Task: estimate the hybrid DFT (HSE06) result for Bi$_{2}$PdCs$_{2}$ [Cmcm, orthorhombic].
Answer: calculated bandgap 0.99 eV

Task: estimate the DFT (r2SCAN) result for LiFePt3O8 [R-3m].
Answer: enthalpy of formation -0.97 eV/atom

Q: What does DFT (PBE) give for IrCa [Pm$\bar{3}$m, cubic]?
A: The net magnetization is 0.00 μ_B/atom.

Q: What does hybrid DFT (HSE06) give for SnMg$_{3}$P$_{2}$Te$_{2}$ [P$\bar{4}$m2, tetragonal]?
A: The calculated bandgap is 1.54 eV.

Q: What does DFT (PBE) give for AgZr$_{2}$ [I4/mmm, tetragonal]?
A: The net magnetization is 0.00 μ_B/atom.

Task: estimate the r2SCAN+rVV10 result for Ga2HfCl6 [Fm-3m].
Answer: theoretical density 3.81 g cm⁻³ and E$_{coh}$ 3.84 eV/atom

Task: estimate the DFT (r2SCAN) result for ZrPtZn [P63/mmc].
Answer: theoretical density 11.67 g cm⁻³, decomposition energy ΔE$_{d}$ (compound minus competing phases) 80 meV per atom, E$_{coh}$ 5.10 eV/atom and density of states at the Fermi level 0.61 per eV per atom

Q: What does DFT (PBE) give for MgCs$_{3}$H$_{5}$ [I4/mcm, tetragonal]?
A: The enthalpy of formation is -0.22 eV/atom.

Task: estimate the r2SCAN+U result for PdFeKF$_{6}$ [F$\bar{4}$3m, cubic].
Answer: enthalpy of formation -2.36 eV/atom

Task: estimate the r2SCAN+U result for Na4CoO4 [Cmcm].
Answer: theoretical density 2.90 g cm⁻³
Experiment gives Na4CoO4 (triclinic, P-1) a density of 2.87 g/cm³ (directly measured, not X-ray density).

Task: estimate the DFT (r2SCAN) result for Mn5Co3As2 [P42/mmc].
Answer: net magnetization 1.39 μ_B/atom

Q: What does DFT (r2SCAN) give for PbSe$_{2}$F$_{10}$ [P$\bar{4}$m2, tetragonal]?
A: The theoretical density is 4.48 g cm⁻³, the decomposition energy ΔE$_{d}$ (compound minus competing phases) is 49 meV per atom and the E$_{coh}$ is 3.22 eV/atom.

Task: estimate the r2SCAN+rVV10 result for elpasolite ScKCs$_{2}$Cl$_{6}$.
Answer: calculated minimum direct energy gap 4.55 eV

Q: What does DFT (HSE06) give for KMn$_{2}$O$_{4}$B [C2, monoclinic] (start: HSE06)?
A: The HSE06 band gap before the G0W0 quasiparticle correction is 3.44 eV.

Q: What does DFT (r2SCAN) give for AuSr$_{2}$H$_{3}$ [P$\bar{3}$m1, trigonal]?
A: The net magnetization is 0.00 μ_B/atom.

Q: What does r2SCAN+rVV10 give for GaLaI [P$\bar{3}$m1, trigonal]?
A: The average volume per atom is 32.2 A^3/atom.

Q: What does hybrid DFT (HSE06) give for MnF3 [C2/c]?
A: The calculated minimum direct energy gap is 2.37 eV and the theoretical density is 3.40 g cm⁻³.
Experiment gives MnF3 (C2/c) a density of 3.701 g/cm³ (monoclinic, VF3 type, powder, 291 K, X-ray diffraction).

Q: What does r2SCAN+rVV10 give for HgBaSe$_{2}$ [Pnma, orthorhombic]?
A: The theoretical density is 6.60 g cm⁻³ and the E$_{coh}$ is 3.43 eV/atom.

Q: What does hybrid DFT (HSE06) give for CuTlSe [Cmcm, orthorhombic]?
A: The calculated minimum direct energy gap is 1.34 eV.

Q: What does DFT (r2SCAN) give for ScCu$_{3}$S$_{3}$ [P$\bar{3}$1c, trigonal]?
A: The enthalpy of formation is -0.94 eV/atom.

Q: What does DFT (r2SCAN) give for AlAuMo [P4$_{1}$22, tetragonal]?
A: The average volume per atom is 15.8 A^3/atom.

Q: What does r2SCAN+U give for Ni$_{4}$Mg$_{3}$O$_{8}$ [C2/m, monoclinic]?
A: The maximum atomic magnetic moment μ$_{max}$ is 1.70 Bohr magnetons.

Task: estimate the DFT (r2SCAN) result for Ta$_{2}$Mn$_{2}$O$_{9}$ [P1, triclinic] (remark: the magnetic order is undecided).
Answer: net magnetization 0.46 μ_B/atom

Task: estimate the r2SCAN+U result for VNaCl$_{3}$ [Pnma, orthorhombic].
Answer: enthalpy of formation -1.78 eV/atom

Q: What does DFT (r2SCAN) give for CaB$_{2}$O$_{4}$ [P6$_{3}$, hexagonal]?
A: The calculated bandgap is 6.53 eV.

Q: What does DFT (r2SCAN) give for SrCoRhSi2 [I-4m2]?
A: The enthalpy of formation is -0.70 eV/atom.

Q: What does hybrid DFT (HSE06) give for Be$_{4}$Br$_{3}$F$_{5}$ [P1, triclinic]?
A: The calculated bandgap is 6.64 eV.

Q: What does DFT (r2SCAN) give for YbPb$_{2}$Cl$_{6}$ [P2$_{1}$/m, monoclinic] (spin polarisation off)?
A: The average volume per atom is 29.9 A^3/atom.

Task: estimate the DFT (r2SCAN) result for Ba$_{4}$O$_{3}$I$_{2}$ [Ibam, orthorhombic].
Answer: calculated bandgap 3.30 eV

Q: What does PBEsol+DMFT at 600 K with a fixed double counting, paramagnetic give for Ti$_{2}$TlKS$_{4}$ [R$\bar{3}$m, rhombohedral] (double counting: fixed, kelvin: 600)?
A: The gap in the paramagnetic DMFT spectral function is 0.0 eV, the m*/m$_{DFT}$ from DMFT is 1.5, the DMFT electronic specific heat coefficient per formula unit is 28.8 mJ/(mol K²), the max. long-lived local moment m$_{z}$ (DMFT, PM phase) is 0.4 Bohr magnetons and the largest DMFT instantaneous on-site magnetic moment (z component) is 1.53 Bohr magnetons.

Task: estimate the DFT (r2SCAN) result for AlLa$_{2}$Ge$_{2}$ [Amm2, orthorhombic].
Answer: calculated bandgap 0.00 eV

Task: estimate the DFT (r2SCAN) result for Hf6OsGa2 [P-62m].
Answer: elastic shear modulus 55 GPa and modulus of elasticity in tension 145 GPa